Computed values

ferroelectric LiTaO3 [R3c] / PBEsol / calculated electronic band gap 3.75 eV; vs measured: band gap = 4.8 eV
Zr3TiO8 [Amm2], at 12 GPa / HSEsol / calculated electronic band gap 4.36 eV
Hf1 Si8 Ta1 Ti1 V1 [Cm], +2% uniaxial strain along [010] / PBEsol / calculated electronic band gap 0.00 eV
As1 S1 Sb1 Te2, two-dimensional (2D) nanosheet / HSE06@PBE (remark: doubtful: the k-points may have missed a band edge, or a crossing of bands) / calculated electronic band gap 1.42 eV
Ga1 In1 Se1 Te1, two-dimensional (2D) nanosheet / PBE / calculated electronic band gap 1.81 eV
Al1 Ga1 In2 N6 Sc2 [Pm], +1% biaxial strain in the (010) plane / LDA / calculated electronic band gap 1.39 eV
MnFeCo2 [P4mm] / LDA (remark: doubtful) / calculated electronic band gap 0.00 eV
Al1 Ga5 N6 [P3m1], +1% uniaxial strain along [11-20] / PBE0@PBE / calculated electronic band gap 4.08 eV
LaCuS2 [P21/c], +2% uniaxial strain along [010], other dimensions held / MS2 / calculated electronic band gap 1.38 eV
Ba1 Cs2 S4 Zr1 [P3̄m1] / PW91 / calculated electronic band gap 0.00 eV
ScInO3 [P63/mmc] / PBE0 / calculated electronic band gap 4.28 eV
B12 La1 Pb1 [P4/mmm] / revTPSS / calculated electronic band gap 0.00 eV
O6 Pb1 Sn1 Sr2 [Fm3̄m] / PBEsol+U / calculated electronic band gap 0.00 eV
Ge1 In1 Sc1 Se4 [I4̄m2] / optB88-vdW / calculated electronic band gap 0.00 eV
O8 Ti3 Zr1 [P3m1] / PBE / calculated electronic band gap 3.42 eV
silicon carbide [Imm2] / PBE / calculated electronic band gap 0.00 eV; vs measured: SiC (phase not stated): band gap = 3.2 eV
InGaPAs [I212121] / HSEsol / calculated electronic band gap 0.99 eV
wurtzite aluminum phosphide / HSE03 / calculated electronic band gap 2.50 eV; vs measured: AlP (phase not stated): band gap = 2.45 eV (approximate)
Al1 As4 B3 [Imm2] / r2SCAN+D4 / calculated electronic band gap 0.65 eV
TiNbAl2 [Fm-3m] / r2SCAN+rVV10 / calculated electronic band gap 0.00 eV
Co1 Pt1 Ru1 Ta1 [Pmmm], at 7.5 GPa / r²SCAN / calculated electronic band gap 0.00 eV
Ga1 O4 Y1 Zn1 [R3m], -1.6% biaxial strain in the (10-10) plane / PBEsol / calculated electronic band gap 2.36 eV
Al1 Ga2 N5 Sc2 [R3m], on the lattice of Sc2In2AlN5 / rev-vdW-DF2 / calculated electronic band gap 0.70 eV
Al3 Ga1 [C2/m], -3% biaxial strain in the (001) plane / PBE / calculated electronic band gap 0.00 eV
CdI2-type MgI2 [P-3m1], -0.8% biaxial strain in the (0001) plane / r2SCAN+D3(BJ) / calculated electronic band gap 4.17 eV
VSnS2Se2 [P3m1], +1.5% biaxial strain in the (0001) plane / PBE+D3(BJ) / calculated electronic band gap 0.00 eV
cubic BaTiO3 [Pm-3m], -1.5% biaxial strain in the (110) plane / GW (G0W0@PBE) / calculated electronic band gap 3.00 eV; vs measured: unstrained BaTiO3 (Pm-3m): band gap = 3.41 eV (thermal gap from high-temperature equilibrium conductivity (above 600 C), conductivity minimum vs PO2)
HfZr3C3N [R3m] / rev-vdW-DF2 / calculated electronic band gap 0.00 eV
Hf1 O4 Sn1 [Cmmm], +1.2% uniaxial strain along [100] / HSE06@PBE / calculated electronic band gap 4.09 eV
ZrSnTe4 [P-3m1], +0.5% biaxial strain in the (0001) plane / r2SCAN+rVV10 / calculated electronic band gap 0.00 eV
Ba1 O6 Sr1 Zr2 [Amm2] / PBEsol / calculated electronic band gap 3.12 eV
H4 Pb1 Sr1 [P6̄m2] / LDA / calculated electronic band gap 0.00 eV